Computed values

compound & case & functional & conduction band minimum below the vacuum level [eV] \\
\hline
ordered Cd$_{0.6}$Zn$_{0.4}$S & (100)-cut slab, thickness ≈ 8 Å, indexed as {110} in the underlying cubic cell, O substituted for the outermost S & sX-LDA & 4.50 \\